formula	symmetry	case	functional	remark	result
rocksalt zirconium(III) nitride	-	(100) surface plane, ZrN termination above ZrN	r2SCAN meta-GGA	-	average surface stress (fxx + fyy)/2 (positive in tension) 3.8 N/m
Sr2Al6O11	Pnnm	Sr_i defect, in the growth environment that most promotes this defect	r²SCAN with HSE06 band edges	-	formation energy E_f of the defect with charge +2 for a Fermi level at the top of the valence band -5.21 eV
La11V4O26	P-1	(11-2) surface plane, O (out of 6 O) termination above 5 O (out of 6 O) and 2 O	r2SCAN meta-GGA	-	V magnetic moment (topmost sites, within atomic spheres) 0.00 μB
GaIrS	Pmn21	(011) surface, ending in half a plane of S over Ga, from the bulk band edges	HSE06 hybrid DFT	-	conduction band minimum below the vacuum level 4.10 eV
α-Al2O3	R-3c	Ga on Al's site next to interstitial O	r2SCAN meta-GGA	-	pair binding energy (Ga_Al^{0} + O_i^{+} -> (Ga_Al–O_i)^{+}, isolated defects minus complex) 0.13 eV; pair binding energy (Ga_Al^{0} + O_i^{0} -> (Ga_Al–O_i)^{0}, isolated defects minus complex) 0.03 eV; pair binding energy (Ga_Al^{0} + O_i^{2-} -> (Ga_Al–O_i)^{2-}, isolated defects minus complex) 0.23 eV
Ca5Zn3	I4/mcm	(001) surface plane, 2 Ca termination above CaZn2	r2SCAN meta-GGA	-	electron work function 2.81 eV
cubic BaZrO3	Pm-3m	Ba vacancy	r²SCAN with HSE06 band edges	-	number of unpaired spins in charge state +2 0.00; number of unpaired spins in charge state +1 1; number of unpaired spins in charge state 0 0.00; number of unpaired spins in charge state -1 1; number of unpaired spins in charge state -2 0.00
CaLaCuSe2S	Cmcm	(130) surface plane, Cu termination above CaS	r2SCAN meta-GGA	-	outward shift δz of outer Cu atoms with respect to mid-slab -0.56 Å
Y5Co5Ga	Cmcm	(011) surface plane, Co termination above Y, Y, YCo2, Y and YCo2	r2SCAN meta-GGA	-	average surface stress (fxx + fyy)/2 (positive in tension) 1.6 N/m
AgSnO(AsO4)	C2/c	Mo_As defect	r²SCAN with HSE06 band edges	further charges may be stable	emission linewidth at room temperature for hole capture by the 0 charge state 0.58 eV
lithium metatantalate	Pnma	Va_O defect, Wyckoff position 4c at (0.39, 0.25, 0.69)	r²SCAN with HSE06 band edges	further charges may be stable	emission linewidth at room temperature for hole capture by the +1 charge state 0.63 eV
ZnFeIrO6	P-31c	-	r2SCAN meta-GGA	-	magnitude of the Fe spin magnetic moment with spin-orbit coupling 2.07 μB; magnitude of the Ir spin magnetic moment with spin-orbit coupling 0.71 μB; magnitude of the O spin magnetic moment with spin-orbit coupling 0.20 μB
Na2HgO2	I4/mmm	Va_O defect	r²SCAN with HSE06 band edges	further charges may be stable	ZPL energy for electron capture by the +1 charge state 1.83 eV; Franck-Condon shift dFC for capture of an electron by a center of charge +1 0.52 eV; ⟨ħω⟩ (e⁻ capture, initial q = +1) 39 meV; lower bound on the Huang–Rhys factor S for electron capture in charge state +1 13.3; classical activation energy for non-radiative electron capture by a centre of charge +1 0.83 eV; emission maximum assuming radiative electron capture by a center of charge +1 1.31 eV
tantalum trisulphide	P21/m	-	HSE06 hybrid DFT	-	calculated band gap of the monolayer 0.77 eV
Ta11Ru	Immm	(100) surface plane, Ta11Ru termination above Ta11Ru	r2SCAN meta-GGA	-	outward shift δz of outer Ta atoms with respect to mid-slab -0.07 Å; outward shift δz of outer Ru atoms with respect to mid-slab -0.31 Å
Al4TiO8	C2/m	N_O defect, 4i site at (0.44, 0, 0.08), under the growth conditions most favorable for the defect	r²SCAN with HSE06 band edges	further charges may be stable	energy of defect formation with the Fermi level at the gap centre 2.42 eV